Simulation summary

According to PET-OMat-S (machine-learned potential), PbSiGe<sub>2</sub> (P-4m2, No. 115) (uniaxial strain ∥ [100]: -1.2%) has an energy relative to the unstrained cell of 0.814 meV/atom and a uniaxial stress, positive in tension of -0.743 GPa.
According to PET-OMat-S (machine-learned potential), Mg2Pb3S4Se (Imm2) (+0.75% shear strain between [001] and [100]) has an energy relative to the unstrained cell of -1.539 meV/atom and a shear stress of -0.312 GPa.
According to DFT (r2SCAN), MgZnSiO4 (C2/m) (-3% uniaxial strain along [010], other dimensions held) has an energy relative to the unstrained cell of 6.549 meV/atom and a uniaxial stress, positive in tension of -6.664 GPa.
According to DFT-PBE, GeSi5N8 (Pm) (+2% uniaxial strain along [100], other dimensions held) (remark: doubtful) has an energy relative to the unstrained cell of 4.757 meV/atom.
At the PET-OMat-S (machine-learned potential) level, TiZrBa<sub>2</sub>O<sub>6</sub> (P4/mmm, No. 123) (uniaxial strain ∥ [001]: +3%) shows an energy relative to the unstrained cell of 8.589 meV/atom and a uniaxial stress, positive in tension of 6.209 GPa.
According to WC, ordered Sc<sub>0.5</sub>In<sub>0.5</sub>N (R-3m, No. 166) ((0001)-plane biaxial strain: +2.4%, cell clamped out of plane) has an energy relative to the unstrained cell of 19.93 meV/atom and a mean in-plane stress, positive in tension of 10.48 GPa.
At the DFT-PBEsol level, ordered Sc<sub>0.25</sub>Al<sub>0.75</sub>N (Pm-3m, No. 221) (uniaxial strain ∥ [110]: +3%) shows an energy relative to the unstrained cell of 11.31 meV/atom and a uniaxial stress, positive in tension of 12.94 GPa.
At the MEAM (force field) level, Ni<sub>2</sub>FeMn (Pmmm, No. 47) ((001)-plane biaxial strain: -3.6%, cell clamped out of plane) shows an energy relative to the unstrained cell of 42.68 meV/atom and a mean in-plane stress, positive in tension of -17.98 GPa.